{"formula": "Y2GeSnO7", "sg": "Cm", "case": "-2.25% biaxial strain in the (010) plane, other dimensions held", "xc": "DFT (PBE)", "calculated band-gap energy [eV]": 3.5}
{"formula": "cubic BAs", "sg": "No. 216", "case": "+2.25% shear strain between [001] and [110]", "experiment": "unstrained BAs (F-43m): band gap = 1.8 eV (approximate value)", "xc": "DFT-LDA", "calculated band-gap energy [eV]": 1.0}
{"formula": "cinnabar HgTe", "sg": "No. 152", "experiment": "HgTe (zincblende, F-43m): band gap = 0.0 eV (298 K, zero-gap, direct)", "xc": "GW (G₀W₀@PBEsol)", "calculated band-gap energy [eV]": 1.1}
{"formula": "θ-Al2O3", "sg": "C2/m", "case": "-4.5% biaxial strain in the (001) plane", "experiment": "unstrained Al2O3 (θ, C2/m): band gap = 7.4 eV", "xc": "GW (G₀W₀@PBE)", "calculated band-gap energy [eV]": 7.7}
{"formula": "Ge2N2O", "sg": "No. 36", "case": "+3% biaxial strain in the (001) plane", "xc": "DFT (PBE)", "calculated band-gap energy [eV]": 2.1}
{"formula": "BVC2", "sg": "R3m", "xc": "revPBE", "calculated band-gap energy [eV]": 0.0}
{"formula": "BaSrZr2O6", "sg": "Amm2", "xc": "GW (G₀W₀@PBE)", "calculated band-gap energy [eV]": 4.7}
{"formula": "cubic AlSb", "case": "on the lattice of GaSb", "experiment": "unstrained AlSb (zincblende, F-43m): band gap = 1.6 eV (0 K)", "xc": "B3PW91", "calculated band-gap energy [eV]": 2.2}
{"formula": "Bi2Sb2S3Te3", "sg": "Cm", "case": "+2% biaxial strain in the (010) plane, other dimensions held", "xc": "PBE+D3(BJ)", "calculated band-gap energy [eV]": 0.6}
{"formula": "BiLiMg", "sg": "No. 216", "experiment": "band gap = 0.4 eV (antifluorite type)", "xc": "r2SCAN+D3(BJ)", "calculated band-gap energy [eV]": 0.0}
{"formula": "AlTi2La3O9", "sg": "No. 123", "xc": "r2SCAN meta-GGA", "calculated band-gap energy [eV]": 0.0}
{"formula": "KNO3 phase IV", "xc": "HSE06@PBE", "calculated band-gap energy [eV]": 5.0}
{"formula": "ordered Hf0.5Zr0.25Ti0.25S0.5Se1.5", "sg": "No. 8", "case": "-0.75% biaxial strain in the (100) plane", "xc": "rev-vdW-DF2", "calculated band-gap energy [eV]": 0.0}
{"formula": "c-BN", "case": "at 3 GPa", "experiment": "BN (cubic, F-43m) at ambient pressure: band gap = 6.0 eV (uncertainty 0.5 eV, X-ray emission spectra)", "xc": "MS2", "calculated band-gap energy [eV]": 5.0}
{"formula": "ordered Cd0.4Hg0.4Zn0.2Te", "sg": "No. 160", "xc": "DFT (PBEsol)", "calculated band-gap energy [eV]": 0.0}
{"formula": "V3HfS4O4", "sg": "No. 65", "xc": "r2SCAN meta-GGA", "calculated band-gap energy [eV]": 0.0}
{"formula": "NaICl2", "sg": "R-3m", "xc": "SCAN", "calculated band-gap energy [eV]": 2.4}
{"formula": "NiAl5", "sg": "R-3c", "xc": "DFT (PBE)", "calculated band-gap energy [eV]": 0.0}
{"formula": "ordered NiZnSb0.5As0.5", "sg": "No. 99", "case": "-1% uniaxial strain along [001]", "xc": "DFT (PBE)", "calculated band-gap energy [eV]": 0.0}
{"formula": "ordered HfSi0.75Ge0.25", "sg": "No. 10", "xc": "TPSS", "calculated band-gap energy [eV]": 0.0}
{"formula": "TeO2", "sg": "P43212", "experiment": "optical gap = 3.75 eV (α)", "xc": "revTPSS", "calculated band-gap energy [eV]": 3.0}
{"formula": "HfBaSiCl", "sg": "No. 160", "xc": "DFT (PBEsol)", "calculated band-gap energy [eV]": 0.0}
{"formula": "spinel CdY2S4", "xc": "DFT-LDA", "calculated band-gap energy [eV]": 0.8}
{"formula": "Mg3Al2N4", "sg": "C2/c", "xc": "GLLB-SC", "calculated band-gap energy [eV]": 4.9}